Calculated properties

Formula & Symmetry & System & Functional & QTAIM atomic charge of Li in the ground state [e] \\
\hline
zinc-blende gallium monoarsenide & No. 216 & Ga-on-As antisite defect neighboring Li at an interstitial site (Ga$_{\mathrm{As}}$–Li$_{\mathrm{i}}$), charge -1, atom: Li with 7 Ga at 2.43 to 2.94 Å and 3 As at 2.56 Å, part of the defect & r2SCAN & 0.84 \\